{"compound": "CoAl", "space_group": "Pm-3m", "system": "S trapped at a vacancy of Al, S next to 8 Co and 6 Al", "method": "r2SCAN", "remark": "run without spin, though r2SCAN would give the crystal moments", "shortest S-Co distance [Å]": 2.34, "shortest S-Al distance [Å]": 2.90, "distance of S from the nearest ideal Al site (a vacated one) [Å]": 0.00}